DFT results

monoclinic Hg6 Se1 Te5 (space group Pm, monoclinic) by r2SCAN => E_mix (ref. HgSe and HgTe, both R3m) 6.432 meV per atom